{"compound": "titanium trialuminide (Al₃Ti)", "space_group": "I4/mmm", "system": "point defect Al_Ti, D0_22 structure", "method": "RPBE + dilute-defect thermodynamics with r2SCAN vibrations", "remark": "not checked against measurements", "log10 of the equilibrium defect concentration per lattice site at 400 °C in the stoichiometric crystal": -9.0, "log10 of the equilibrium defect concentration per lattice site at 400 °C with 0.2 at.% excess Al": -2.7, "log10 of the equilibrium defect concentration per lattice site at 400 °C with 0.2 at.% excess Ti": -15.2}
{"compound": "clean Ir(111)", "system": "C atom (bonded to H, 2 C and Pt) of intact adsorbed Pt(MeCp)Me3, coverage 0.98 × 10¹⁴ cm⁻²", "method": "PBEsol ΔSCF on r2SCAN+rVV10 geometries", "remark": "its lab check passed, but had no case like this", "C 1s XPS peak position on a Fermi-referenced binding-energy scale calibrated with one measured line [eV]": 284.09}
{"compound": "InP (space group F-43m) doped with 7.3×10²⁰ cm⁻³ Be occupying 3.7% of the In sublattice", "system": "periodically repeated neutral impurity, at the pure host's r2SCAN+rVV10 lattice constants, SOC not included", "method": "LAK on r2SCAN geometries", "remark": "not checked against measurements", "Fermi level penetration into the valence band (rigid bands of the pure host, same hole density) [eV]": 0.185, "DOS at the Fermi level in the rigid-band approximation (undoped host, same hole density) [per eV per cm³]": 6e+21}
{"compound": "gas-phase reaction AlBr3 + H2S → AlBr2(SH) + HBr", "method": "ωB97M-V", "remark": "not checked against measurements; the saddle lies below the separated products; the barrier from the reactants' complex may be much higher", "enthalpy of activation at 298 K (one step, relative to separated reactants) [kJ mol⁻¹]": 18.2, "Δ‡G (one step, 298 K, 1 bar, from separated reactants) [kJ mol⁻¹]": 60, "Δ‡G (one step, 500 K, 1 bar, from separated reactants) [kJ mol⁻¹]": 90, "Δ‡G (one step, 700 K, 1 bar, from separated reactants) [kJ mol⁻¹]": 119, "activation entropy ΔS‡ at 298 K and 1 bar, elementary step, referenced to the isolated reactants [J/(mol K)]": -142}